Simulation summary

[r2SCAN-L] AgCo4Ni3 in P-4m2, #115: magnetic moment = 1.07 μB per atom
[DFT-PBEsol] MgNiO2 in Pmmm, #47: magnetic moment = 0.00 μB per atom